First-principles data

When Al substituting for Si in 2H-SiC [P6_3mc] (-0.5% equibiaxial strain parallel to (0001), Al doping level 25%) is calculated with DFT-LDA (remark: doubtful), the total spin magnetic moment of the cell is 0.001 μ_B and the maximum atom-resolved spin moment is 0.000 μ_B.
When the (010) surface of Y2Hf2O7 [C2/m] (9.4 Å film) is calculated with r²SCAN, the surface energy γ is 1.38 J/m².